Task: estimate the HSE06 on r2SCAN geometries result for N on Si's site at the threading edge (a-type) dislocation in SiC in P63mc (4H polytype, Burgers vector 1/3⟨11-20⟩, line along [0001], glide plane (1-100), lowest core structure found, one defect per 10.1 Å of line) (remark: not checked against measurements).
Answer: lowest-formation-energy charge state in the dislocation core, EF at midgap 1 e, equilibrium charge state q in the bulk for EF = E_VBM + Eg/2 1 e, ε(+1/0) − E_VBM in the bulk 1.85 eV and ε(0/-1) − E_VBM in the bulk 2.12 eV